Computed values

Compound & Symmetry & Case & Functional & Remark & Result & experimental value \\
\hline
SnSi$_2$CGe$_2$ & I$\bar{4}$m2 & - & PBE & doubtful: it includes the strain energy of another functional's geometry & formation energy 0.44 eV per atom & - \\
β-magnesium silicide & - & - & r2SCAN & - & theoretical smallest direct gap 2.492 eV & smallest direct gap 2.27 eV (antifluorite, E0 transition at k = 0, tentative assignment, electroreflectance) \\
Hf$_2$ZrSTeSe$_4$ & Cm & - & r2SCAN+rVV10 & doubtful: it includes the strain energy of another functional's geometry & energy of mixing from Hf2ZrSSe5 and Hf2ZrSTe5 in the Cm structure 1.113 meV/atom & - \\
LuIn$_3$ & Pm$\bar{3}$m & (111) surface plane, d$_{slab}$ = 10.4 Å & SCAN & - & work function 4.15 eV & - \\
SnBiSbTe$_4$ & - & V$_{Te}^{0}$ defect (next to 3 Sb and 3 Sn) in a sheet, 28-site supercell & PBE & - & electron affinity 4.22 eV & - \\
sulfur & Pm$\bar{3}$m & - & PW91 & - & theoretical band gap 0.00 eV & S (native sulfur, Fddd): band gap 2.6 eV (approximate) \\
RuIr$_6$ & C2/m & (100) surface plane, d$_{slab}$ = 12.7 Å & MACE-MPA-0 (machine-learned potential) & - & surface energy 3.07 J/m² & - \\
LiPd$_2$Sn & Fm$\bar{3}$m & Pt$_{Pd}$ defect, 1 of 16 replaced & PBE & - & substitution energy 0.03 eV & - \\
CaMg$_2$Bi$_2$ & P$\bar{3}$m1 & (0001) surface plane, d$_{slab}$ = 15.2 Å & PBEsol+D3(BJ) & - & electron affinity 3.14 eV & - \\
Hf$_4$Ni$_7$Ge$_6$ & Im$\bar{3}$m & Pd$_{Ni}$ defect (6-fold site), x_Pd = 14.3% & r2SCAN & - & lattice constant a 7.897 Å; mean distance from the doped site to its 6 nearest neighbours 2.549 Å; change in volume per atom 2.248 % & - \\
PbSnTe$_2$ & P4/mmm & (110) surface plane, d$_{slab}$ = 12.7 Å & HSE06 & - & theoretical band gap 1.10 eV & - \\
MoSiC2 & P63mc & (11-20) surface, 6.2 Å film & r2SCAN & - & density of states within about 0.2 eV of the Fermi level 0.310 states/eV per atom & - \\
chromium monoboride & - & (001)-oriented film, roughly 9 Å in thickness, outermost Cr sites occupied by W & optB86b-vdW & - & theoretical band gap 0.00 eV & - \\
VGe$_3$ & Pm$\bar{3}$n & - & PBEsol & - & density of states within about 0.4 eV of the Fermi level 0.640 states/eV per atom; spin polarisation near the Fermi level -18.83 %; largest spin moment on one atom 1.357 μB & - \\
Heusler Ru$_2$FeSi & - & (110) surface plane, d$_{slab}$ = 8.3 Å & PBE & - & surface energy 2.20 J/m² & - \\
In$_2$Ga$_2$As$_3$N & Pm & - & PET-MAD-S 1.6 (machine-learned potential) & - & formation energy -0.26 eV per atom & - \\
ordered MoSe$_{1.25}$S$_{0.75}$ & Cm & - & HSE06@PBE & - & theoretical smallest direct gap 1.865 eV & - \\
cobalt diphosphide & P2$_1$/c & (010) surface plane, d$_{slab}$ = 8.3 Å & PBE & - & surface energy 1.63 J/m² & - \\
δ-AuSn & - & (10$\bar{1}$0) surface plane, d$_{slab}$ = 11.3 Å & PBEsol & - & mean distance to the nearest neighbour 2.788 Å; distance between the film's outermost nuclei 9.607 Å; shortest distance between two atoms 2.754 Å & - \\
Ti$_4$Nb$_3$Al$_9$ & P4/mmm & V$_{Nb}^{0}$ defect (site 1 of 2), 32-atom cell, μ$_i$ = μ$_i$(pure element) & r2SCAN & - & formation energy 1.78 eV & - \\
Pb$_2$SnBr$_2$I$_4$ & P3m1 & Cl$_{Br}$ defect (next to 3 Pb), 1 of 8 replaced & PBE+D3 & doubtful: it includes the strain energy of another functional's geometry & substitution energy -0.16 eV & - \\
PbMgSSe & R3m & (11-20) surface, 8.0 Å film & rSCAN & - & ionization energy 5.31 eV & - \\
Sc$_2$CN & P4/mmm & (110) surface plane, d$_{slab}$ = 11.5 Å & r2SCAN & - & surface energy 1.38 J/m² & - \\
rhombohedral indium oxide & - & Zr$_{In}$ defect, 1 of 12 replaced & PBE & doubtful: it includes the strain energy of another functional's geometry & substitution energy -4.69 eV & - \\